Computed values

Formula  Symmetry  Theory  Result
orthorhombic Cr1 Ta1 Ti1  Imma  r²SCAN  average net Bader charge per Ti atom 1.19 e; average net Bader charge per Ta atom -0.58 e; average net Bader charge per Cr atom -0.61 e
orthorhombic Al2 Ge1 Pd5  Pbam  r²SCAN  average net Bader charge per Pd atom -0.81 e; average net Bader charge per Al atom 1.78 e; average net Bader charge per Ge atom 0.46 e
tetragonal Ag1 Al4 Ba2 Si3  P-4m2  r²SCAN  average net Bader charge per Ba atom 1.18 e; average net Bader charge per Ag atom -1.32 e; average net Bader charge per Al atom 1.26 e; average net Bader charge per Si atom -2.03 e
tetragonal Ag1 Au2 Ba1 Sn1  I-4m2  r²SCAN  average net Bader charge per Ba atom 1.37 e; average net Bader charge per Ag atom -0.06 e; average net Bader charge per Au atom -0.82 e; average net Bader charge per Sn atom 0.32 e
Tl3NpSb2Te6  C2/m  r²SCAN+rVV10  average net Bader charge per Tl atom 0.45 e; average net Bader charge per Np atom 1.63 e; average net Bader charge per Sb atom 0.68 e; average net Bader charge per Te atom -0.72 e
orthorhombic Bi3 N2 Sr7  Cmmm  r²SCAN+rVV10  average net Bader charge per Sr atom 1.35 e; average net Bader charge per Bi atom -1.83 e; average net Bader charge per N atom -1.98 e
tetragonal Ca2 Sr1  I4/mmm  r²SCAN  average net Bader charge per Sr atom 0.79 e; average net Bader charge per Ca atom -0.36 e
tetragonal Au2 Mn1  I4/mmm  r²SCAN  average net Bader charge per Mn atom 1.05 e; average net Bader charge per Au atom -0.52 e
tetragonal Al2 Au1 Pt1  P4mm  r²SCAN  average net Bader charge per Pt atom -2.19 e; average net Bader charge per Au atom -1.82 e; average net Bader charge per Al atom 2.01 e
tetragonal Al5 Fe4 W1  P4/mmm  r²SCAN  average net Bader charge per W atom -1.50 e; average net Bader charge per Fe atom -1.01 e; average net Bader charge per Al atom 1.11 e
CuAu-ordered CuAlS2  -  r²SCAN  average net Bader charge per Cu atom 0.52 e; average net Bader charge per Al atom 2.33 e; average net Bader charge per S atom -1.43 e
orthorhombic O3 Ti1 Tl2  Pnma  r²SCAN  average net Bader charge per Tl atom 0.69 e; average net Bader charge per Ti atom 2.26 e; average net Bader charge per O atom -1.21 e
orthorhombic Ag3 S2  Fdd2  r²SCAN  average net Bader charge per Ag atom 0.43 e; average net Bader charge per S atom -0.64 e
MgNiF6  R-3  r²SCAN+U  average net Bader charge per Mg atom 1.81 e; average net Bader charge per Ni atom 1.93 e; average net Bader charge per F atom -0.62 e
orthorhombic ordered In0.5Ga0.5F2  Cmcm  r²SCAN  average net Bader charge per In atom 0.95 e; average net Bader charge per Ga atom 2.22 e; average net Bader charge per F atom -0.79 e
monoclinic Ag4 Ga2 Zn5  P2/m  r²SCAN  average net Bader charge per Ag atom -0.21 e; average net Bader charge per Zn atom 0.16 e; average net Bader charge per Ga atom 0.01 e
orthorhombic Ni2 Pt1 Rb2 Se4  Fmmm  r²SCAN+rVV10  average net Bader charge per Rb atom 0.80 e; average net Bader charge per Ni atom 0.35 e; average net Bader charge per Pt atom -0.17 e; average net Bader charge per Se atom -0.53 e
In15Bi4Sb  P4/mmm  r²SCAN+rVV10  average net Bader charge per In atom 0.11 e; average net Bader charge per Bi atom -0.29 e; average net Bader charge per Sb atom -0.52 e
Zr2Co5GaB2  P4/mbm  r²SCAN  average net Bader charge per Zr atom 1.61 e; average net Bader charge per Co atom -0.39 e; average net Bader charge per Ga atom 0.02 e; average net Bader charge per B atom -0.64 e
tetragonal Co5 Cr2 Mn1  I4/mmm  r²SCAN  average net Bader charge per Cr atom 0.44 e; average net Bader charge per Mn atom 0.48 e; average net Bader charge per Co atom -0.27 e
monoclinic Mn3 O14 P4 Sr1  P21/c  r²SCAN+U  average net Bader charge per Sr atom 1.73 e; average net Bader charge per Mn atom 1.61 e; average net Bader charge per P atom 3.87 e; average net Bader charge per O atom -1.58 e
hexagonal Cu4 Si2 Ti3  P-62m  r²SCAN  average net Bader charge per Ti atom 1.39 e; average net Bader charge per Cu atom -0.53 e; average net Bader charge per Si atom -1.02 e
orthorhombic Al1 Cu2 Se2 Te1  Cmc21  r²SCAN  average net Bader charge per Cu atom 0.43 e; average net Bader charge per Al atom 2.08 e; average net Bader charge per Te atom -1.02 e; average net Bader charge per Se atom -0.96 e
monoclinic Pa1 S6 Tl2 Y2  C2/m  r²SCAN+rVV10  average net Bader charge per Tl atom 0.64 e; average net Bader charge per Y atom 2.02 e; average net Bader charge per Pa atom 2.23 e; average net Bader charge per S atom -1.26 e
triclinic Al1 Bi1 Ga1  P-1  r²SCAN  average net Bader charge per Ga atom -0.64 e; average net Bader charge per Al atom 0.84 e; average net Bader charge per Bi atom -0.20 e
Mg2Ga5  C2/m  r²SCAN  average net Bader charge per Mg atom 1.54 e; average net Bader charge per Ga atom -0.62 e
monoclinic C3 Mn2 Sc2  C2/m  r²SCAN  average net Bader charge per Sc atom 1.69 e; average net Bader charge per Mn atom 0.81 e; average net Bader charge per C atom -1.67 e
monoclinic Cl6 H1 K2 Sc1  C2/m  r²SCAN+rVV10  average net Bader charge per K atom 0.88 e; average net Bader charge per Sc atom 2.00 e; average net Bader charge per H atom 0.41 e; average net Bader charge per Cl atom -0.70 e
CsAgCrCl6  C2  r²SCAN+U+rVV10  average net Bader charge per Cs atom 0.90 e; average net Bader charge per Ag atom 0.86 e; average net Bader charge per Cr atom 1.68 e; average net Bader charge per Cl atom -0.57 e
orthorhombic Mg1 Sc1 Se4 Y1  Imma  r²SCAN+rVV10  average net Bader charge per Y atom 1.97 e; average net Bader charge per Mg atom 1.66 e; average net Bader charge per Sc atom 1.83 e; average net Bader charge per Se atom -1.37 e
hexagonal Pd1 Se1  P63/mmc  r²SCAN  average net Bader charge per Pd atom 0.23 e; average net Bader charge per Se atom -0.23 e
triclinic CuSeO4·5H2O  P-1  r²SCAN+U+rVV10  average net Bader charge per Cu atom 1.37 e; average net Bader charge per H atom 0.64 e; average net Bader charge per Se atom 2.96 e; average net Bader charge per O atom -1.20 e